Calculated properties

reaction Ir(EtCp)(cod)* → Ir(EtCp)* + cod* on Ir(111) precovered with 5.6 CO per nm², 1.61 nm² cell, cod: 1,5-cyclooctadiene by harmonic transition-state theory on RPBE//rev-vdW-DF2 (remark: the barrier may be too high, as the path starts above the reactants' lowest state; DFT didn't follow the whole path; may be too fast, as any rise to the separated fragments isn't counted; the reactant is unbound in this method, so this means little) -> log10 k_fwd (s⁻¹) at 200 °C -24.5, log10 k_fwd (s⁻¹) at 300 °C -18.0, log10 k_fwd (s⁻¹) at 400 °C -13.4
surface reaction HCOOH* → HCOO* + H* over Ru(0001) in the presence of 2.5 adsorbed acac groups per nm², 1.59 nm² cell, acac: acetylacetonate by harmonic transition-state theory on r²SCAN+rVV10//rev-vdW-DF2 (remark: the same calculation in rev-vdW-DF2 missed its lab check on clean surfaces' barriers) -> log10 k_fwd (s⁻¹) at 200 °C 10.6, log10 k_fwd (s⁻¹) at 300 °C 11.2, log10 k_fwd (s⁻¹) at 400 °C 11.7, log10 of the reverse rate constant in s⁻¹ at 300 °C, per site at unit coverages -2.1
dissociation of adsorbed acac into adsorbed CH₃C(O)CHC(CH₂)O and H on Rh(100), acac: acetylacetonate by harmonic transition-state theory on optB88-vdW//rev-vdW-DF2 (remark: the same calculation in rev-vdW-DF2 missed its lab check on barriers) -> log10 k_fwd (s⁻¹) at 200 °C 9.0, log10 k_fwd (s⁻¹) at 300 °C 9.5, log10 k_fwd (s⁻¹) at 400 °C 9.8, log10 of the reverse rate constant in s⁻¹ at 300 °C, per site at unit coverages 6.3
dissociation of adsorbed Al(dmap)Cl₂ into adsorbed AlCl₂ and adsorbed dmap on Al-terminated NiAl(100), dmap: 1-dimethylamino-2-propoxide by harmonic transition-state theory on r²SCAN+rVV10//rev-vdW-DF2 (remark: the same calculation in rev-vdW-DF2 missed its lab check on barriers; only an estimate, as no saddle converged; further bonds break past the saddle) -> log10 k_fwd (s⁻¹) at 200 °C -3.2, log10 k_fwd (s⁻¹) at 300 °C -0.2, log10 k_fwd (s⁻¹) at 400 °C 2.0, log10 of the reverse rate constant in s⁻¹ at 300 °C, per site at unit coverages 2.2, log10 of the reactive sticking probability at 300 °C 0.0
reaction MoCp(CO)(NO)* → MoCp(CO)* + NO* on Mo(321) by harmonic transition-state theory on r²SCAN+rVV10//rev-vdW-DF2 (remark: the same calculation in rev-vdW-DF2 missed its lab check on barriers) -> log10 k_fwd (s⁻¹) at 200 °C 8.2, log10 k_fwd (s⁻¹) at 300 °C 9.0, log10 k_fwd (s⁻¹) at 400 °C 9.6, log10 of the reverse rate constant in s⁻¹ at 300 °C, per site at unit coverages 5.6
reaction Ru(acac)(CO)2* → Ru(acac)(CO)* + CO* on Al/Ru-terminated RuAl(110), acac: acetylacetonate by harmonic transition-state theory on RPBE//rev-vdW-DF2 -> log10 k_fwd (s⁻¹) at 200 °C 2.6, log10 k_fwd (s⁻¹) at 300 °C 4.3, log10 k_fwd (s⁻¹) at 400 °C 5.4, log10 of the reverse rate constant in s⁻¹ at 300 °C, per site at unit coverages 3.2
the reaction Al(N(CH3)2)F2* → AlF2* + N(CH3)2* on Al-terminated Ni2Al3(10-11) by harmonic transition-state theory on r²SCAN+rVV10//rev-vdW-DF2 (remark: the same calculation in rev-vdW-DF2 missed its lab check on barriers; the barrier may be far too high, as the path may not begin at the reactant's lowest pose) -> log10 k_fwd (s⁻¹) at 200 °C 2.0, log10 k_fwd (s⁻¹) at 300 °C 3.9, log10 k_fwd (s⁻¹) at 400 °C 5.3, log10 of the reverse rate constant in s⁻¹ at 300 °C, per site at unit coverages 7.7, log10 of the reactive sticking probability at 300 °C 0.0